Calculations on a neutral Pd vacancy in LaPd2Ga2 [P4/nmm] (site 2a at 0.75 0.25 0, Pd-rich) with DFT (r2SCAN) yield a defect formation energy of 1.4 eV.
With r2SCAN+rVV10, we obtain for V_Se× in wurtzite MgSe [P63mc, hexagonal] (selenium chemical potential at its upper limit) a defect formation energy of 4.5 eV.
With r2SCAN+rVV10, we obtain for a neutral S vacancy in WMoS4 [Amm2] (site 4d at 0 0.12 0.33, S-rich) a defect formation energy of 3.1 eV.
Calculations on V_Li× in BCLi [P63/mmc, hexagonal] (lithium chemical potential at its upper limit) with DFT (r2SCAN) yield a defect formation energy of 1.9 eV.
With DFT (r2SCAN), we obtain for V_O× in BBaF2InO3 [P63/m, hexagonal] (oxygen chemical potential at its upper limit) a defect formation energy of 5.0 eV.
Calculations on v_V× in S4V3 [C2/m, monoclinic] (under V-rich growth conditions, 2a site at x = 0, y = 0, z = 0) with DFT (r2SCAN) yield a defect formation energy of 2.9 eV.
Calculations on V_Ge× in Bi2GeS4 [R-3m, rhombohedral] (germanium chemical potential at its upper limit) with r2SCAN+rVV10 yield a defect formation energy of 1.0 eV.
Calculations on v_Ni× in NiV3 [Pm-3n, cubic] (nickel chemical potential at its upper limit) with DFT (r2SCAN) yield a defect formation energy of 3.5 eV.
Calculations on V_Pt× in AlPt2 [Pnma, orthorhombic] (Wyckoff 4c, x = 0.05, y = 0.25, z = 0.21, platinum-rich) with DFT (r2SCAN) yield a defect formation energy of 1.3 eV.
Calculations on V_Pt× in skutterudite BaGe12Pt4 (platinum chemical potential at its upper limit) with DFT (r2SCAN) (remark: ends as Ge on Pt's site beside a vacancy of Ge) yield a defect formation energy of 2.3 eV.
With r2SCAN+rVV10, we obtain for a neutral Se vacancy in Ag2CdSiSe4 [I-42m] (Se-rich) a defect formation energy of 2.1 eV.
Calculations on V_Nb× in CaNb2O4 [Pbcm, orthorhombic] (4d site (0.16, 0.75, 0.25), under Nb-rich conditions) with DFT (r2SCAN) yield a defect formation energy of 3.7 eV.
With DFT (r2SCAN), we obtain for V_Pb× in tetragonal O3PbTi (lead chemical potential at its upper limit) a defect formation energy of 4.2 eV.
Calculations on a neutral Al vacancy in Sr6BiAl(BO3)6 [R-3] (Al-rich) with DFT (r2SCAN) yield a defect formation energy of 11.0 eV.
With r2SCAN+U, we obtain for V_Ni× in double perovskite La2NiO6Ti (nickel chemical potential at its upper limit) a defect formation energy of 4.3 eV.
With r2SCAN+rVV10, we obtain for V_Se× in Ga2Se2Te [I41md, tetragonal] (selenium chemical potential at its upper limit) a defect formation energy of 2.4 eV.